ZnMgO2 (space group Pmc2_1, orthorhombic), Pt dopant on a Zn site (Pt_Zn), an ordered alloy, with the pure elements as reservoirs by rev-vdW-DF2 with HSE06 band edges (remark: not checked against measurements) => formation energy with the Fermi level at midgap 4.75 eV, preferred defect charge q with the electron chemical potential at mid-gap 1 e
tetragonal BaTiO3 (space group P4mm), Mn on Ba's site, with the pure elements as reservoirs by rev-vdW-DF2 with HSE06 band edges (remark: the perfect host is probably unstable at 0 K; not checked against measurements) => formation energy with the Fermi level at midgap 3.85 eV, preferred defect charge q with the electron chemical potential at mid-gap 1 e
BiSbTe3 (space group P2/m), P on Bi's site, an ordered alloy, with the pure elements as reservoirs by rev-vdW-DF2 with HSE06 band edges (remark: an unsure finite-size correction; not checked against measurements) => formation energy with the Fermi level at midgap 1.05 eV, preferred defect charge q with the electron chemical potential at mid-gap 0.00 e
Ge4Se3S (space group P-1), Si on S's site, an ordered alloy, with the pure elements as reservoirs by rev-vdW-DF2 with HSE06 band edges (remark: not checked against measurements) => formation energy with the Fermi level at midgap 2.35 eV, preferred defect charge q with the electron chemical potential at mid-gap -2 e
ZnSe, Bi dopant on a Se site (Bi_Se), with the pure elements as reservoirs by hybrid DFT (HSE06) (remark: not checked against measurements) => formation energy with the Fermi level at midgap 3.49 eV, preferred defect charge q with the electron chemical potential at mid-gap 0.00 e, defect formation energy ΔHD,q (q = +3, EF = EV) 2.71 eV, defect formation energy ΔHD,q (q = +1, EF = EV) 2.79 eV, defect formation energy ΔHD,q (q = 0, EF = EV) 3.49 eV, defect formation energy ΔHD,q (q = -1, EF = EV) 4.75 eV
zincblende CdS, Br dopant on a S site (Br_S), with the pure elements as reservoirs by hybrid DFT (HSE06) (remark: not checked against measurements) => formation energy with the Fermi level at midgap -0.48 eV, preferred defect charge q with the electron chemical potential at mid-gap 1 e, defect formation energy ΔHD,q (q = +1, EF = EV) -1.53 eV
AlGa3P4 (space group P-43m, cubic), K interstitial (K_i), an ordered alloy, with the pure elements as reservoirs by hybrid DFT (HSE06) (remark: a lower state may be missing; not checked against measurements) => formation energy with the Fermi level at midgap 3.74 eV, preferred defect charge q with the electron chemical potential at mid-gap 1 e, defect formation energy ΔHD,q (q = +1, EF = EV) 2.60 eV
ZrHfO4 (space group Cmmm, orthorhombic), Li dopant on a Zr site (Li_Zr), with the pure elements as reservoirs by rev-vdW-DF2 with HSE06 band edges (remark: not checked against measurements) => formation energy with the Fermi level at midgap 6.12 eV, preferred defect charge q with the electron chemical potential at mid-gap -3 e
Si2CN4 (space group Aea2, orthorhombic), Rh dopant on a Si site (Rh_Si), with the pure elements as reservoirs by hybrid DFT (HSE06) (remark: a hybrid suits this metal reservoir poorly; not checked against measurements) => formation energy with the Fermi level at midgap 5.98 eV, preferred defect charge q with the electron chemical potential at mid-gap -1 e, defect formation energy ΔHD,q (q = +1, EF = EV) 6.00 eV, defect formation energy ΔHD,q (q = 0, EF = EV) 6.85 eV, defect formation energy ΔHD,q (q = -1, EF = EV) 8.88 eV, defect formation energy ΔHD,q (q = -2, EF = EV) 12.56 eV
ZrSiO4 (space group I4_1/amd, tetragonal), Fe dopant on a Si site (Fe_Si), with the pure elements as reservoirs by rev-vdW-DF2 with HSE06 band edges (remark: not checked against measurements) => formation energy with the Fermi level at midgap 5.71 eV, preferred defect charge q with the electron chemical potential at mid-gap -1 e
AlInP2 (space group P-4m2, tetragonal), C dopant on an In site (C_In), with the pure elements as reservoirs by r2SCAN with HSE06 band edges (remark: not checked against measurements) => formation energy with the Fermi level at midgap 4.81 eV, preferred defect charge q with the electron chemical potential at mid-gap 1 e
2H-MoSe2 (space group P63/mmc), Ba on Mo's site, with the pure elements as reservoirs by r2SCAN+rVV10 with HSE06 band edges (remark: not checked against measurements) => formation energy with the Fermi level at midgap 4.71 eV, preferred defect charge q with the electron chemical potential at mid-gap -1 e
rutile GeO2 (space group P4_2/mnm, tetragonal), Ba dopant on a Ge site (Ba_Ge), with the pure elements as reservoirs by hybrid DFT (HSE06) (remark: not checked against measurements) => formation energy with the Fermi level at midgap 7.72 eV, preferred defect charge q with the electron chemical potential at mid-gap -1 e, defect formation energy ΔHD,q (q = 0, EF = EV) 8.42 eV, defect formation energy ΔHD,q (q = -1, EF = EV) 9.61 eV, defect formation energy ΔHD,q (q = -2, EF = EV) 11.56 eV
Al2SbAs (space group P-4m2, tetragonal), Zr dopant on an Al site (Zr_Al), an ordered alloy, with the pure elements as reservoirs by hybrid DFT (HSE06) (remark: a hybrid suits this metal reservoir poorly; not checked against measurements) => formation energy with the Fermi level at midgap 0.83 eV, preferred defect charge q with the electron chemical potential at mid-gap 1 e, defect formation energy ΔHD,q (q = +1, EF = EV) 0.16 eV, defect formation energy ΔHD,q (q = 0, EF = EV) 1.09 eV
rhombohedral Sb2Te3 (space group R-3m), interstitial Li, with the pure elements as reservoirs by r2SCAN+rVV10 with HSE06 band edges (remark: an unsure finite-size correction; a lower state may be missing; not checked against measurements) => formation energy with the Fermi level at midgap -1.11 eV, preferred defect charge q with the electron chemical potential at mid-gap 1 e
tetragonal perovskite TiPbO3, Ba dopant on a Pb site (Ba_Pb), with the pure elements as reservoirs by rev-vdW-DF2 with HSE06 band edges (remark: not checked against measurements) => formation energy with the Fermi level at midgap -4.17 eV, preferred defect charge q with the electron chemical potential at mid-gap 0.00 e
AlSb (space group F-43m), interstitial Ar, with the pure elements as reservoirs by rev-vdW-DF2 with HSE06 band edges (remark: a lower state may be missing; not checked against measurements) => formation energy with the Fermi level at midgap 2.87 eV, preferred defect charge q with the electron chemical potential at mid-gap 0.00 e
Dy2O3 (space group Ia-3), Br on O's site, with the pure elements as reservoirs by r2SCAN with HSE06 band edges (remark: not converged with the cell's size; the guest's 4f shell is frozen; not checked against measurements) => formation energy with the Fermi level at midgap 3.99 eV, preferred defect charge q with the electron chemical potential at mid-gap 1 e
antimonselite (Sb2Se3), Mg interstitial (Mg_i), with the pure elements as reservoirs by rev-vdW-DF2 with HSE06 band edges (remark: a lower state may be missing; not checked against measurements) => formation energy with the Fermi level at midgap -1.37 eV, preferred defect charge q with the electron chemical potential at mid-gap 2 e
Al3InAs4 (space group P-43m, cubic), Ta dopant on an In site (Ta_In), an ordered alloy, with the pure elements as reservoirs by r2SCAN with HSE06 band edges (remark: not checked against measurements) => formation energy with the Fermi level at midgap 2.26 eV, preferred defect charge q with the electron chemical potential at mid-gap 0.00 e
cubic ZnS, Ta dopant on a Zn site (Ta_Zn), with the pure elements as reservoirs by rev-vdW-DF2 with HSE06 band edges (remark: not checked against measurements) => formation energy with the Fermi level at midgap 2.40 eV, preferred defect charge q with the electron chemical potential at mid-gap 1 e
alpha-Ga2O3 (space group R-3c, rhombohedral), Be dopant on a Ga site (Be_Ga), with the pure elements as reservoirs by hybrid DFT (HSE06) (remark: not checked against measurements) => formation energy with the Fermi level at midgap 0.45 eV, preferred defect charge q with the electron chemical potential at mid-gap -1 e, defect formation energy ΔHD,q (q = +3, EF = EV) -1.33 eV, defect formation energy ΔHD,q (q = +1, EF = EV) 0.25 eV, defect formation energy ΔHD,q (q = -1, EF = EV) 2.77 eV
luzonite AlGa3As4, Rh dopant on a Ga site (Rh_Ga), an ordered alloy, with the pure elements as reservoirs by hybrid DFT (HSE06) (remark: a hybrid suits this metal reservoir poorly; not checked against measurements) => formation energy with the Fermi level at midgap 1.67 eV, preferred defect charge q with the electron chemical potential at mid-gap -1 e, defect formation energy ΔHD,q (q = +2, EF = EV) 1.30 eV, defect formation energy ΔHD,q (q = +1, EF = EV) 1.34 eV, defect formation energy ΔHD,q (q = 0, EF = EV) 1.74 eV, defect formation energy ΔHD,q (q = -1, EF = EV) 2.51 eV
α-Bi2Se3, Au interstitial (Au_i), with the pure elements as reservoirs by r2SCAN+rVV10 with HSE06 band edges (remark: a lower state may be missing; not checked against measurements) => formation energy with the Fermi level at midgap 0.85 eV, preferred defect charge q with the electron chemical potential at mid-gap 1 e
1T-HfS2 (space group P-3m1, trigonal), Pb dopant on a Hf site (Pb_Hf), with the pure elements as reservoirs by hybrid DFT (HSE06) (remark: a hybrid suits this metal reservoir poorly; not checked against measurements) => formation energy with the Fermi level at midgap 5.96 eV, preferred defect charge q with the electron chemical potential at mid-gap -1 e, defect formation energy ΔHD,q (q = -1, EF = EV) 6.89 eV, defect formation energy ΔHD,q (q = -2, EF = EV) 7.84 eV
Zn7MgSe8 (space group F-43m, cubic), Cl dopant on a Se site (Cl_Se), an ordered alloy, on the 16e site with 3 Zn + 1 Mg neighbours at a mean 2.47 Å, with the pure elements as reservoirs by rev-vdW-DF2 with HSE06 band edges (remark: not checked against measurements) => formation energy with the Fermi level at midgap -0.50 eV, preferred defect charge q with the electron chemical potential at mid-gap 1 e
rocksalt PbSe (space group Fm-3m, cubic), B dopant on a Pb site (B_Pb), with the pure elements as reservoirs by rev-vdW-DF2 with HSE06 band edges (remark: not checked against measurements) => formation energy with the Fermi level at midgap 2.42 eV, preferred defect charge q with the electron chemical potential at mid-gap 1 e
Al7ScN8 (space group Cm, monoclinic), Au interstitial (Au_i), an ordered alloy, in the growth that favours it most, with chemical potentials relative to the elements of 0 eV for Au by r2SCAN with HSE06 band edges (remark: a lower state may be missing; not checked against measurements) => formation energy with the Fermi level at midgap 5.79 eV
cubic BP, Au dopant on a B site (Au_B), with the pure elements as reservoirs by rev-vdW-DF2 with HSE06 band edges (remark: not converged with the cell's size; not checked against measurements) => formation energy with the Fermi level at midgap 4.96 eV, preferred defect charge q with the electron chemical potential at mid-gap 0.00 e
rhombohedral YOF (space group R-3m, rhombohedral), Pt dopant on an Y site (Pt_Y), with the pure elements as reservoirs by r2SCAN with HSE06 band edges (remark: not checked against measurements) => formation energy with the Fermi level at midgap 9.93 eV, preferred defect charge q with the electron chemical potential at mid-gap -1 e
Zn3MgSe4 (space group P-43m, cubic), Ti dopant on a Mg site (Ti_Mg), an ordered alloy, with the pure elements as reservoirs by r2SCAN with HSE06 band edges (remark: not checked against measurements) => formation energy with the Fermi level at midgap 0.91 eV, preferred defect charge q with the electron chemical potential at mid-gap 1 e
HfSiO4 (space group I41/amd), Cu on Hf's site, with the pure elements as reservoirs by hybrid DFT (HSE06) (remark: a hybrid suits this metal reservoir poorly; not checked against measurements) => formation energy with the Fermi level at midgap 9.54 eV, preferred defect charge q with the electron chemical potential at mid-gap -2 e, defect formation energy ΔHD,q (q = +1, EF = EV) 13.10 eV, defect formation energy ΔHD,q (q = -1, EF = EV) 15.22 eV, defect formation energy ΔHD,q (q = -2, EF = EV) 16.79 eV, defect formation energy ΔHD,q (q = -3, EF = EV) 22.10 eV